Task: estimate the SCAN result for a KInTe$_2$(101) slab (space group I4/mcm, No. 140) (11.3 Å slab) (remark: doubtful: it includes the strain energy of another functional's geometry).
Answer: surface energy 0.35 J/m²

Q: What does r²SCAN+D3(BJ) give for an InAlPSb(11-20) slab (space group P3m1, No. 156) (8.5 Å slab)?
A: The ionization potential is 5.07 eV.

Q: What does PBE give for Ag substituting for Cu in Heusler LuCu2In (space group Fm-3m) (6.25% Ag)?
A: The lattice constant a is 6.598 Å, the mean distance from the doped site to its 8 nearest neighbours is 2.914 Å and the change in volume per atom is 1.187 %.

Task: estimate the LDA result for a delta-WN(11-20) slab (5.7 Å slab).
Answer: density of states within about 0.2 eV of the Fermi level 0.336 states/eV per atom